| crystal | space group | system | theory | remark | result |
|---|---|---|---|---|---|
| one Zn-for-Al substitution 2.9 Å deep in NiAl(100) with Al termination | - | - | rev-vdW-DF2 | this method missed its lab check on pure metals; the clean slab may be magnetic | substitutional formation energy E_form (Zn supplied by solid zinc, Al removed to solid aluminum) 0.67 eV |
| amorphous In-Zn oxide (In:Zn = 1:1) | - | Zn atom (with a share of the trapped electrons; neighbours O at 1.87, 1.94 and 2.05 Å; nearest metal In at 2.71 Å; 2.23 Å from the defect) at an O vacancy (charge 0; the missing O was bonded to 1 In and 3 Zn; nearest metals In at 1.5 Å, Zn at 1.9 Å, Zn at 2.2 Å, Zn at 2.9 Å and Zn at 3.3 Å) | HSE06 on r2SCAN geometries | such values missed their lab check; a learned potential made the glass | QCC C_Q for Zn-67 -31.2 MHz; electric field gradient asymmetry parameter 0.51 |
| 4H-SiC | P63mc | P_Si–N_i center, 4H polytype, charge +1, C1 symmetry, local vibrational mode: the highest of 4, mainly a stretch of C-N | PBEsol at r2SCAN's lattice | - | harmonic wavenumber ν̃ 1359 cm^-1 |
| a-InGaZnO (In:Ga:Zn = 2:1:1) | - | O atom (bonded to 3 In and 1 Zn; 2.67 Å from the defect) at interstitial H (charge +1; as a hydroxyl; nearest metals Ga at 2.3 Å, In at 2.6 Å, In at 2.8 Å, Ga at 3.1 Å and In at 3.2 Å) | r²SCAN | such values missed their lab check; a learned potential made the glass; includes a lasting rearrangement of the glass | ¹⁷O quadrupolar coupling constant C_Q -1.93 MHz; electric field gradient asymmetry parameter 0.36 |
| HfO2 | Pca21 | N_O–H_i center, charge -1, spin 1/2, on the O site with 3 Hf at a mean 2.10 Å, about C1 symmetry, nucleus: O with 1 H at 2.00 Å and 4 Hf at 2.12 to 2.24 Å, 2.21 Å from the atom with the most spin | HSE | this charge is never the stable one; the electron may be partly the host's own | oxygen-17 hyperfine interaction tensor eigenvalue closest to zero -6.10 MHz; intermediate-magnitude principal value of the ¹⁷O hyperfine tensor -6.70 MHz; ¹⁷O principal hyperfine coupling constant (largest in magnitude) -23.8 MHz; core spin-polarisation contribution to A_iso(¹⁷O) 3.45 MHz |
| (2×2) phase of fcc-site O on Ir(111) at 1/4 ML coverage | - | surface Ir atom (bonded to H and 9 Ir; 1.2 Å below the adsorbate-free surface's top heavy atom) beside intact adsorbed AlH3(NMe3), surface coverage 0.98 nm⁻² | PBEsol ΔSCF on r2SCAN+rVV10 geometries | its lab check passed, but had no case like this; at best metastable, as a reacted form is lower | binding energy of the Ir 4f7/2 photoemission line (zero at the Fermi level, calibrated using one measured line) 60.22 eV; ΔBE(Ir 4f7/2) vs. the substrate peak -0.58 eV |
| F/AlN(0001) at θ = 0.75 F per surface Al | - | surface Al atom (bonded to F and 3 N; 1.7 Å below the adsorbate-free surface's top heavy atom; one of 3 alike) beside intact adsorbed pyridine, surface coverage 1.00 nm⁻² | HSE06 ΔSCF on r2SCAN+rVV10 geometries | its lab check passed, but had no case like this; the slab has an unscreened polarization field; the slab's own field lowers the top's lines by roughly 0.55 eV against the substrate's; a bond of the surface opens | ΔBE(Al 2p3/2) vs. the substrate peak -0.29 eV |
| In-Zn-O in the amorphous phase (In:Zn at. ratio 5:1) | - | H atom (neighbours In at 1.77 Å (which has 5 O), Zn at 1.85 Å (4 O); nearest O at 2.27 and 2.48 Å) at interstitial H (charge -1; as H on metal; nearest metals In at 1.8 Å, Zn at 1.9 Å, In at 2.8 Å, Zn at 2.9 Å and In at 2.9 Å) | LAK on r2SCAN geometries | such values missed their lab check, which had only other elements; a learned potential made the glass; usually not the lowest form at this charge | ²H quadrupole coupling constant C_Q 0.075 MHz; electric field gradient asymmetry parameter 0.04 |
| gas-phase reaction between Al(C2H5)3 and NH2 yielding Al(CH3CH)(C2H5)2 and NH3 by abstraction | - | - | ωB97X-D3(BJ) | - | doublet TS entropy relative to isolated reactants (T = 298 K, p = 1 bar) -151.0 J/(mol K); change in zero-point energy on going from the free reactants to the doublet transition state 3.4 kJ mol⁻¹ |
| TiSi2 | Fddd | randomly distributed substitutional W on Ti sites, 9% of Ti sites, equivalent to 2.9 per 100 total lattice sites | GGA-PBEsol | - | typical nearest-neighbour W–W separation 4.45 angstrom; typical nearest-neighbor distance from W to Ti 3.17 angstrom; typical nearest-neighbor distance from W to Si 2.54 angstrom; typical nearest-neighbour Ti–Ti separation 3.17 angstrom; typical nearest-neighbor distance from Ti to Si 2.53 angstrom; typical nearest-neighbour Si–Si separation 2.51 angstrom |
| amorphous In-Ga-Zn oxide (In:Ga:Zn = 2:1:2) | - | Ga atom (bonded to 4 O; 3.26 Å from the defect) at an O vacancy holding one H (charge -1; as H on metal; the missing O was bonded to 3 In and 1 Zn; nearest metals In at 1.8 Å, In at 2.2 Å, Zn at 2.2 Å, In at 2.3 Å and Zn at 3.7 Å) | r²SCAN | not checked against measurements; a learned potential made the glass; it may ionize in a larger cell; metals trap two of the electrons, and in HSE06 such forms are almost never as stable as charge +1; without the cell's charged background, about 0.2 eV higher per unit of positive charge; with the core hole its sign may differ | Ga 1s binding energy shift without final-state effects, relative to the Ga average in the defect-free film -0.11 eV; Ga 1s binding energy shift without final-state effects, relative to the same atom in the absence of the defect -0.19 eV |
| reaction Ni(iPr-dad)2* → Ni(iPr-dad)* + iPr-dad* on Ni(111) | - | iPr-dad: 1,4-diisopropyl-1,4-diazabutadiene | r2SCAN+rVV10//rev-vdW-DF2 | the same calculation in rev-vdW-DF2 missed its lab check; the barrier may be far too high, as the path may not begin at the reactant's lowest pose; DFT didn't follow the whole path | activation barrier relative to the adsorbed reactant 1.74 eV; apparent activation energy relative to the gas-phase reactant -1.93 eV |
| RuO4 on the clean Ti-terminated TiN(111) surface | - | molecular adsorption, coverage 1.08 nm⁻² | r2SCAN+rVV10 | partly dissociated, with a bond stretched by over 18%; may include a change of the slab's magnetic state; the slab's magnetism is unchecked; the slab's magnetism is probably much exaggerated; at best metastable, as a reacted form is lower in r2SCAN+rVV10 | adsorbate net charge from Bader analysis -3.33 e; change in work function on adsorption (ΔΦ) 0.35 eV; size of the Hirshfeld-partitioned spin moment on the adsorbed species 0.03 Bohr magnetons |
| amorphous Al2O3 between W(110) electrodes | - | model's only W atom bonded to ten W and one Al in the electrode in a stack | PBEsol on r2SCAN geometries | atoms' shifts narrowly missed their lab check; one small model of the interface; the stack has a lower, rebuilt form | initial-state W 4f core-level shift relative to the average line inside the electrode -0.40 eV |
| diamond cubic Si | Fd-3m | Sb_Si–Se_Si center, charge 0, spin 1/2, about C3v symmetry, nucleus: Si with 4 Si at 2.36 Å, 4.46 Å from the atom with the most spin, mean of 3 alike | DD-PBE0 on HSE06 geometries | probably depends on the cell's size | net unpaired spin inside the atomic Voronoi polyhedron 0.002 electrons |
| α-cristobalite SiO2(101) with 4.9 single silanols per nm², then modified (added HCl: 2.5 per nm²) | - | recoil ejection of H3O from the surface, kick along the outward normal to the group H3O as a whole, which has no covalent bonds to the surface and whose O lies 0.99 Å below the highest atom, 1.63 nm² cell at 0 K, one trajectory after a recoil of 1.678 eV | r2SCAN molecular dynamics | may be off, as the trajectory didn't conserve energy well | outgoing polar angle θ_out of OH2(ClH) at the point of escape 29 °; in-plane centre-of-mass kinetic energy of the OH2(ClH) group as it comes free 0.08 eV; ro-vibrational KE of OH2(ClH) upon detachment from the surface 0.33 eV; substrate kinetic energy as OH2(ClH) escapes from the surface 0.09 eV; largest substrate-atom displacement u_max at the instant the emitted OH2(ClH) gets clear 0.70 angstrom |
| corundum (Al2O3) | - | Be_Al, charge 0, spin 1/2, about C1 symmetry, nucleus: Al with 6 O at 1.85 to 1.96 Å, 1.9 Å from the atom with the most spin | PBEsol on HSE06 geometries | the isotropic part lacks core polarization | ²⁷Al Fermi contact coupling A_iso -14.5 MHz; ²⁷Al anisotropic hyperfine constant b (A∥ = a + 2b) 0.72 MHz |
| near-interface V_Si at SiO2/4H-SiC(1-100) | - | in 4H-SiC, 2.1 Å from interface 2, site coordinated by 4 C | HSE | one site in one model; shallow levels aren't counted; the defect moves or rebonds away from this site; includes a wider rearrangement of the stack | thermodynamically stable charge state with EF at the 4H-SiC valence band maximum 2 e; stable charge state at the CBM of 4H-SiC -2 e |
| wurtzite GaN | P63mc | Sr on Ga's site, charge 0, spin 1/2, about Cs symmetry, nucleus: N with 4 Ga at 1.92 to 1.96 Å, 2.82 Å from the atom with the most spin, mean of 2 alike | DD-PBE0 on HSE06 geometries | - | isotropic hyperfine parameter A_iso of ¹⁴N 3.57 MHz; ¹⁴N anisotropic hyperfine constant b (A∥ = a + 2b) 3.10 MHz; ¹⁴N NQCC 0.20 MHz; net unpaired spin inside the atomic Voronoi polyhedron 0.054 electrons |
| gaseous Sn(SH)3 | - | name: tris(sulfanyl)tin | binary-encounter-Bethe (BEB) theory on Hartree-Fock orbitals with an ωB97M-V threshold | this method missed its lab check | peak total electron-impact ionisation cross-section 15.8 Å² |
| low-density amorphous structure of InGaZnO4 at 5.53 grams per cubic centimetre | - | O atom (neighbours Zn at 1.93 Å (which has 5 O), Zn at 1.95 Å (5 O), Ga at 1.98 Å (5 O), Zn at 2.36 Å (5 O)), non-defective cell, melt-quench realization 5, spectrum broadened by 1 eV, photon energies calibrated using the experimental ZnO peak | r2SCAN with half a core hole | such values missed their lab check; a learned potential made the glass | rising-edge energy at 0.25 Mb in the O K-edge absorption spectrum 531.74 eV; intensity-weighted mean energy of the O K-edge absorption (528–548 eV) 539.12 eV; oxygen K-edge absorption peak energy (1st of 3 peaks) 534.0 eV; energy position of oxygen K-edge XANES peak 2 of 3 538.7 eV; photon energy at the 3rd of 3 O K-edge absorption maxima 542.0 eV |
| a-InGaZnO (In:Ga:Zn = 1:4:1) | - | O atom (bonded to 1 In, 1 Ga and 1 Zn; 3.51 Å from the defect) at an O vacancy holding two H (charge +2; as one H on metal and a hydroxyl; the missing O was bonded to 2 Ga and 1 Zn; nearest metals Ga at 1.9 Å, Ga at 2.2 Å, Zn at 2.6 Å, Ga at 3.0 Å and Ga at 3.6 Å) | r²SCAN | such values missed their lab check; a learned potential made the glass | ¹⁷O quadrupolar coupling constant C_Q 5.82 MHz; electric field gradient asymmetry parameter 0.44 |
| hexagonal La2O3 | P-3m1 | C on O's site, net spin 0 μB at charge +4 and 1 μB at charge +3, in a metastable form at charge +3 | HISS | it has rearranged away from the named sites; one charge is never the lowest (negative U); this method missed its lab check | transition level ε(4+/3+) measured from the VBM 3.84 eV; transition level ε(4+/3+) measured down from the CBM 2.05 eV |
| rearranged amorphous Si3N4 with NH2 and NH groups | - | one impact of a neutral 35 eV Ar atom, θ = 0° from the surface normal, impact parameter b = 1.12 Å (N, depth 4.2 Å) and 0.41 Å (Si, depth 5.2 Å), T_slab = 0 K, depth = 0 at the topmost host atom, negative above | r2SCAN molecular dynamics | one trajectory, not a mean; a learned potential made the glass | net potential-energy increase ΔEp after 1 fs -0.01 eV; net potential-energy increase ΔEp after 6 fs 0.06 eV; net potential-energy increase ΔEp after 11 fs 0.27 eV; net potential-energy increase ΔEp after 16 fs 0.59 eV; net potential-energy increase ΔEp after 21.1 fs 0.95 eV; net potential-energy increase ΔEp after 26.2 fs 2.24 eV |
| 2H-MoS2 | - | V_S–H_i center, 2H polytype, at the measured lattice, charge -1, C3v symmetry, local vibrational mode: the highest of 2 | HSE | - | harmonic wavenumber ν̃ 1125 cm^-1 |
| crystalline AlSb (F-43m) containing 6.25 Zn_Al impurities per hundred Al sites (1.1×10²¹ cm⁻³) | - | periodic impurity array (q = 0), undoped r2SCAN+rVV10 latt. params., w/o SOC | HSE06 on r2SCAN geometries | not checked against measurements | EV − EF 0.264 eV; CBM position above EF 1.940 eV |
| H_i defect in amorphous In-Ga-Zn oxide, cation ratio In:Ga:Zn = 5:1:3 | - | 168-atom model no. 4 | HSE06 (relaxed in HSE06) + transition-state theory with r2SCAN prefactors | a learned potential made the glass; the activation energy is too high, to judge by measurements | Arrhenius activation energy of the defect diffusivity (q = +1, 100–400 °C) 1.02 eV; log₁₀(D₀ / cm² s⁻¹) for charge state +1, 100–400 °C -3.2 |
| zinc-blende CdTe | F-43m | interstitial H, charge -1 | r²SCAN | - | mean Bader charge on 3 Cd atoms at 5.4 Å from the defect centre 0.59 e |
| CH3OH* → CH3O* + H* step on the (101) face of Al/Cu-terminated θ-CuAl2 | - | - | r2SCAN+rVV10//rev-vdW-DF2 | the same calculation in rev-vdW-DF2 missed its lab check | activation barrier relative to the adsorbed reactant 0.48 eV; apparent activation energy relative to the gas-phase reactant -0.35 eV |
| MoP | P-6m2 | migration of the Rh interstitial | RPBE on r2SCAN geometries | not checked against measurements | activation energy for migration in the [001] direction 1.77 eV; activation energy for migration in three dimensions 2.18 eV; formation energy of the highest transition state for Rh migration, referenced to bulk Rh 6.17 eV |
| intermediate in the aqueous cleavage of the Si-C bond of Si(OH)F2-CH2SiH3 (a cluster model of SiC or SiCO) by OH⁻ with N(CH3)4⁺ | - | 3 further explicit waters, etchant at 1 mol/L, its parts already together, associative path; at this point: adduct | ωB97M-V/SMD//B3LYP-D4 | - | Si-C Wiberg bond order (bond to the leaving group) 0.74; IAO net charge q(Si) of the central atom 1.85 e; IAO partial charge of the leaving carbon atom -1.12 e |
| a-InGaZnO (In:Ga:Zn = 1:2:1) | - | O atom (bonded to 1 In, 2 Ga and 1 Zn; 2.67 Å from the defect) at an O vacancy holding one H (charge -1; as H on metal; the missing O was bonded to 1 In and 2 Ga; nearest metals Ga at 1.7 Å, Ga at 2.1 Å, Ga at 2.5 Å, In at 3.2 Å and In at 3.4 Å) | LAK on r2SCAN geometries | such values missed their lab check; a learned potential made the glass; metals trap two of the electrons, and in HSE06 such forms are almost never as stable as charge +1; includes a lasting rearrangement of the glass | ¹⁷O quadrupolar coupling constant C_Q 1.75 MHz |